Simulation summary

formula; symmetry; theory; result
Zr2TeSe; Amm2; DFT-r2SCAN; "ρ 7.345 g/cm3; mean nearest-neighbour distance 2.806 Å"
HgZnSeTe; Pmm2; DFT (LDA); "G_VRH 19.54 GPa; modulus of elasticity (Hill average) 52.52 GPa; ν (Hill average) 0.344; longitudinal wave velocity of the polycrystalline aggregate 3.399 km s⁻¹; polycrystalline transverse sound velocity 1.657 km s⁻¹; Debye temperature ΘD from the average sound velocity 183.5 K"